Ni₂Ga in P6₃/mmc, No. 194 by r2SCAN -> Ni 3d partial density of states at the Fermi level per eV per Ni atom 0.44, Ga 4s partial density of states at the Fermi level per eV per Ga atom 0.025, Ga 4p partial density of states at the Fermi level per eV per Ga atom 0.19
Fr₄Pa₃Si₄O₁₇ in C2/m, No. 12 by r2SCAN -> avg. Bader vol. (Fr) 39.6 Å³, avg. Bader vol. (Pa) 16.7 Å³, avg. Bader vol. (Si) 2.8 Å³, avg. Bader vol. (O) 17.2 Å³
SrYAl₆ in Pmm2, No. 25 by r2SCAN -> elastic constant C44 44.4 GPa, elastic constant C55 49.6 GPa, elastic constant C66 48.3 GPa
Ba₆Er₂Ga₄O₁₅ in P2/c, No. 13 by HSE06 (remark: 4f levels left out) -> calculated minimum direct band gap 5.24 eV